Calculated properties

DFT (PBEsol) run on gold (Fm-3m), Pt solute substituting for Au at the 60° dislocation with Burgers vector 1/2⟨110⟩, Burgers vector 1/2⟨110⟩, line along ⟨110⟩, glide plane (111), one defect per 8.7 Å of line finished: dNN(Pt) in the bulk = 2.86 Å, Löwdin charge of Pt in the bulk = -0.12 e